## the reaction CH3OH* → CH3O* + H* on Ir(111) precovered with 7.8 CO per nm², 1.03 nm² cell
rev-vdW-DF2 results
remark: the layer rearranges into a higher form than its reference, and a lower one may exist
dTS(O-H), breaking bond: 1.51 Å
abs(ν_imag) at the TS, rigid slab: 735 cm-1
net Bader charge of the adsorbate at the transition state: -0.19 e
zero-point energy correction to the forward activation energy: -0.20 eV